Computed values

Crystal  System  Method  Remark  Result
cleavage of the bond to I in SiI3N(C(CH3)(NCH(CH3)2))(CH(CH3)2)* yielding SiI2N(C(CH3)(NCH(CH3)2))(CH(CH3)2)* and one I adatom on the Ni-terminated δ-Ni2Si(100) slab (bulk axes b < a < c)  -  optB88-vdW//rev-vdW-DF2  the same calculation in rev-vdW-DF2 missed its lab check; a lower, chelated state may have been missed; further bonds break past the saddle  activation energy (Ea) relative to the adsorbed reactant state 0.09 eV
loss of one F atom from adsorbed AlCl2F to the Al/Ni-terminated NiAl(110) surface, leaving AlCl2* and F*  -  optB88-vdW//rev-vdW-DF2  the same calculation in rev-vdW-DF2 missed its lab check  activation energy (Ea) relative to the adsorbed reactant state 0.68 eV; energy of the activated complex relative to the reactant in the gas phase -1.16 eV
AlO(a) → Al(a) + O(a) dissociation step on the Mo(111) facet  -  optB88-vdW//rev-vdW-DF2  the same calculation in rev-vdW-DF2 missed its lab check; the barrier may be too low, as DFT didn't follow the whole path  activation energy (Ea) relative to the adsorbed reactant state 0.74 eV
reaction Cu(acac)2* → Cu(acac)* + acac* on Al-terminated θ-CuAl2(001)  acac: acetylacetonate  RPBE//rev-vdW-DF2  a bond is so stretched that an adsorbate may be little more than its pieces; the saddle has no imaginary mode on a rigid slab; the surface itself rearranges; it probably has a faster way to split  activation energy (Ea) relative to the adsorbed reactant state 0.13 eV